First-principles data

Compound  Symmetry  Theory  Remark  Result
HNi2O6Te  P1  r2SCAN+U shifted to the HSE06 gap  -  refractive index at 589 nm (nearly perpendicular to the ac plane) 2.13; refractive index at 589 nm (at 15° from c) 2.54; refractive index at 589 nm (at 12° from a) 3.38
B4TiW  Immm  r2SCAN  -  absorption of a small sphere in water (400 to 700 nm) 20 μm²/μm³; absorption of a small sphere in water (700 to 1350 nm) 3.0 μm²/μm³
O5PbSe2  P21/c  HSE06  -  calculated least direct gap 4.59 eV; calculated band gap with spin-orbit coupling 4.39 eV; calculated least direct gap with spin-orbit coupling 4.44 eV
HfIrRhSc  F-43m  r2SCAN  -  wavelength (dip in reflectance) 500 nm; reflectance (dip in reflectance) 32 %
CuPS4  C2/c  r2SCAN+rVV10  -  elastic constant (C44) 5.7 GPa; elastic constant (C55) 22.5 GPa; elastic constant (C66) 3.0 GPa; elastic constant (C15) 41.1 GPa; elastic constant (C25) -0.5 GPa; elastic constant (C35) 8.5 GPa
RbV3O6(SeO3)2  P63  r2SCAN  -  hole mass (in the ab plane) 3.2 m_e
W2Mo3Si3  Ibam  r2SCAN  metallic, and in good metals electrons carry most of the heat  bulk over shear modulus 2.00; longitudinal sound speed 6.45 km/s; transverse sound speed 3.53 km/s; mean sound speed 3.94 km/s; Debye temperature 484 K; minimum lattice thermal conductivity 1.3 W/(m K)
B4Ir3Mg2Rh3  Pm  r2SCAN  -  energy of formation -0.50 eV per atom
MgPd8Te2  C2/m  r2SCAN  -  interband ε2 (0.5 eV) 74; interband ε2 (0.75 eV) 51; interband ε2 (1 eV) 37; interband ε2 (1.25 eV) 34; interband ε2 (1.5 eV) 30; interband ε2 (2 eV) 21
K2O5PuRb  Immm  r2SCAN+U  -  nearest neighbours (Pu–O) 1.93 Å; nearest neighbours (K–O) 2.67 Å; nearest neighbours (Rb–O) 3.13 Å
Ba7Bi2O2Sn  I4/mmm  r2SCAN+rVV10  -  mean Bader basin volume (Ba) 29.3 Å³; mean Bader basin volume (Sn) 56.0 Å³; mean Bader basin volume (Bi) 62.0 Å³; mean Bader basin volume (O) 16.7 Å³
Cs2LiFe3F12  R-3m  r2SCAN+U  -  hole mass (in the ab plane) 2.9 m_e; hole mass (along c) 2.0 m_e